RhPd3 in Pm-3m, no. 221 | r²SCAN | interband imaginary permittivity ε″ at 3 eV 11 | interband imaginary permittivity ε″ at 5 eV 4.8
Ba3Ga2Ge2 in C2/m | r²SCAN | interband imaginary permittivity ε″ at 3 eV 13 | interband imaginary permittivity ε″ at 5 eV 6.2
ScNbSnC in P63mc, no. 186 | r²SCAN | interband imaginary permittivity ε″ at 3 eV 16 | interband imaginary permittivity ε″ at 5 eV 9.9
Eu3S4 in I-43d, no. 220 | r²SCAN | interband imaginary permittivity ε″ at 3 eV 1.6 | interband imaginary permittivity ε″ at 5 eV 7.5
YPdSi2 in Pnma, no. 62 | r²SCAN | interband imaginary permittivity ε″ at 3 eV 14 | interband imaginary permittivity ε″ at 5 eV 8.5
Ag4ZnGa7 in P-3m1, no. 164 | r²SCAN | interband imaginary permittivity ε″ at 0.5 eV 159 | interband imaginary permittivity ε″ at 0.75 eV 95 | interband imaginary permittivity ε″ at 1 eV 57 | interband imaginary permittivity ε″ at 1.25 eV 44 | interband imaginary permittivity ε″ at 1.5 eV 28 | interband imaginary permittivity ε″ at 2 eV 21
RhZn3 in P63/mmc, no. 194 | r²SCAN | interband imaginary permittivity ε″ at 0.5 eV 52 | interband imaginary permittivity ε″ at 0.75 eV 19 | interband imaginary permittivity ε″ at 1 eV 12 | interband imaginary permittivity ε″ at 1.25 eV 24 | interband imaginary permittivity ε″ at 1.5 eV 16 | interband imaginary permittivity ε″ at 2 eV 13
BaAg3Zn2 in Cmcm, no. 63 | r²SCAN | interband imaginary permittivity ε″ at 0.5 eV 73 | interband imaginary permittivity ε″ at 0.75 eV 56 | interband imaginary permittivity ε″ at 1 eV 44 | interband imaginary permittivity ε″ at 1.25 eV 35 | interband imaginary permittivity ε″ at 1.5 eV 30 | interband imaginary permittivity ε″ at 2 eV 13
ordered Ba0.5Ca0.5Ag in P4/mmm, no. 123 | r²SCAN | interband imaginary permittivity ε″ at 0.5 eV 42 | interband imaginary permittivity ε″ at 0.75 eV 26 | interband imaginary permittivity ε″ at 1 eV 14 | interband imaginary permittivity ε″ at 1.25 eV 5.6 | interband imaginary permittivity ε″ at 1.5 eV 4.3 | interband imaginary permittivity ε″ at 2 eV 11
Ta3NbPt in P21/m, no. 11 | r²SCAN | interband imaginary permittivity ε″ at 3 eV 17 | interband imaginary permittivity ε″ at 5 eV 15
Sc2Ir12P7 in P-6, no. 174 | r²SCAN | interband imaginary permittivity ε″ at 0.5 eV 51 | interband imaginary permittivity ε″ at 0.75 eV 28 | interband imaginary permittivity ε″ at 1 eV 18 | interband imaginary permittivity ε″ at 1.25 eV 17 | interband imaginary permittivity ε″ at 1.5 eV 16 | interband imaginary permittivity ε″ at 2 eV 17
Sc3MgC in P63/mmc, no. 194 | r²SCAN | interband imaginary permittivity ε″ at 0.5 eV 45 | interband imaginary permittivity ε″ at 0.75 eV 41 | interband imaginary permittivity ε″ at 1 eV 29 | interband imaginary permittivity ε″ at 1.25 eV 17 | interband imaginary permittivity ε″ at 1.5 eV 13 | interband imaginary permittivity ε″ at 2 eV 13
TaFe4Cu in F-43m, no. 216 | r²SCAN | interband imaginary permittivity ε″ at 3 eV 16 | interband imaginary permittivity ε″ at 5 eV 11
ordered Hf0.5Zr1.5InC in P3m1, no. 156 | r²SCAN | interband imaginary permittivity ε″ at 0.5 eV 21 | interband imaginary permittivity ε″ at 0.75 eV 22 | interband imaginary permittivity ε″ at 1 eV 26 | interband imaginary permittivity ε″ at 1.25 eV 18 | interband imaginary permittivity ε″ at 1.5 eV 18 | interband imaginary permittivity ε″ at 2 eV 18
LaMg4In15 in P4/mmm, no. 123 | r²SCAN | interband imaginary permittivity ε″ at 3 eV 6.3 | interband imaginary permittivity ε″ at 5 eV 1.8
CaMgCu2Si2 in P-3m1 | r²SCAN | interband imaginary permittivity ε″ at 0.5 eV 40 | interband imaginary permittivity ε″ at 0.75 eV 19 | interband imaginary permittivity ε″ at 1 eV 13 | interband imaginary permittivity ε″ at 1.25 eV 13 | interband imaginary permittivity ε″ at 1.5 eV 14 | interband imaginary permittivity ε″ at 2 eV 6.4
BaLa2Ag2Sn2 in R-3m, no. 166 | r²SCAN | interband imaginary permittivity ε″ at 3 eV 12 | interband imaginary permittivity ε″ at 5 eV 5.8
Pd15InBi4 in P4/mmm | r²SCAN | interband imaginary permittivity ε″ at 0.5 eV 37 | interband imaginary permittivity ε″ at 0.75 eV 29 | interband imaginary permittivity ε″ at 1 eV 38 | interband imaginary permittivity ε″ at 1.25 eV 34 | interband imaginary permittivity ε″ at 1.5 eV 36 | interband imaginary permittivity ε″ at 2 eV 35
Nb3Mo13 in Pm-3m, no. 221 | r²SCAN | interband imaginary permittivity ε″ at 0.5 eV 78 | interband imaginary permittivity ε″ at 0.75 eV 29 | interband imaginary permittivity ε″ at 1 eV 28 | interband imaginary permittivity ε″ at 1.25 eV 34 | interband imaginary permittivity ε″ at 1.5 eV 35 | interband imaginary permittivity ε″ at 2 eV 28
Au6ZnGa2 in C2/m, no. 12 | r²SCAN | interband imaginary permittivity ε″ at 3 eV 7.2 | interband imaginary permittivity ε″ at 5 eV 4.8
YFe3Si2 in P6/mmm, no. 191 | r²SCAN | interband imaginary permittivity ε″ at 3 eV 13 | interband imaginary permittivity ε″ at 5 eV 9.0
SrCuSi3 in I4mm, no. 107 | r²SCAN | interband imaginary permittivity ε″ at 3 eV 18 | interband imaginary permittivity ε″ at 5 eV 8.0
Mg4PdZn in I422, no. 97 | r²SCAN | interband imaginary permittivity ε″ at 0.5 eV 104 | interband imaginary permittivity ε″ at 0.75 eV 55 | interband imaginary permittivity ε″ at 1 eV 41 | interband imaginary permittivity ε″ at 1.25 eV 37 | interband imaginary permittivity ε″ at 1.5 eV 29 | interband imaginary permittivity ε″ at 2 eV 12
Ca2GaBi4 in I4/mmm, no. 139 | r2SCAN+rVV10 | interband imaginary permittivity ε″ at 0.5 eV 60 | interband imaginary permittivity ε″ at 0.75 eV 40 | interband imaginary permittivity ε″ at 1 eV 31 | interband imaginary permittivity ε″ at 1.25 eV 23 | interband imaginary permittivity ε″ at 1.5 eV 24 | interband imaginary permittivity ε″ at 2 eV 15
CaAuGaAl in C2/m, no. 12 | r²SCAN | interband imaginary permittivity ε″ at 0.5 eV 33 | interband imaginary permittivity ε″ at 0.75 eV 30 | interband imaginary permittivity ε″ at 1 eV 22 | interband imaginary permittivity ε″ at 1.25 eV 21 | interband imaginary permittivity ε″ at 1.5 eV 23 | interband imaginary permittivity ε″ at 2 eV 23
ScMg2ZrCu2Au2 in P-4m2, no. 115 | r²SCAN | interband imaginary permittivity ε″ at 3 eV 8.6 | interband imaginary permittivity ε″ at 5 eV 8.8
Ba3Pt2Au4 in C2/m, no. 12 | r²SCAN | interband imaginary permittivity ε″ at 0.5 eV 8.1 | interband imaginary permittivity ε″ at 0.75 eV 3.8 | interband imaginary permittivity ε″ at 1 eV 4.9 | interband imaginary permittivity ε″ at 1.25 eV 7.6 | interband imaginary permittivity ε″ at 1.5 eV 12 | interband imaginary permittivity ε″ at 2 eV 9.2
ScGaGe in Cmcm, no. 63 | r²SCAN | interband imaginary permittivity ε″ at 3 eV 16 | interband imaginary permittivity ε″ at 5 eV 9.3
YNi2Al3 in P6/mmm, no. 191 | r²SCAN | interband imaginary permittivity ε″ at 3 eV 12 | interband imaginary permittivity ε″ at 5 eV 8.1
HfTiMnFe in F-43m, no. 216 | r²SCAN | interband imaginary permittivity ε″ at 3 eV 14 | interband imaginary permittivity ε″ at 5 eV 14
Li4RhH5 in I4/mmm | r²SCAN | interband imaginary permittivity ε″ at 0.5 eV 8.5 | interband imaginary permittivity ε″ at 0.75 eV 11 | interband imaginary permittivity ε″ at 1 eV 8.0 | interband imaginary permittivity ε″ at 1.25 eV 4.9 | interband imaginary permittivity ε″ at 1.5 eV 3.9 | interband imaginary permittivity ε″ at 2 eV 2.0
Hf3Rh2Pd in Cmmm, no. 65 | r²SCAN | interband imaginary permittivity ε″ at 3 eV 6.6 | interband imaginary permittivity ε″ at 5 eV 13